Crystal, System, Theory, Remark, Nuclear quadrupole coupling constant C_Q of ¹⁷O [MHz], Electric-field-gradient (EFG) asymmetry η
low-density a-InGaZnO4 (ρ = 5.53 g/cm³), "O atom (bonded to 1 In and 3 Zn at 1.92 to 2.06 Å), defect-free, melt-quenched sample 6", r²SCAN, "such values missed their lab check; a learned potential made the glass; the sign means little, as η is near 1", -2.02, 0.96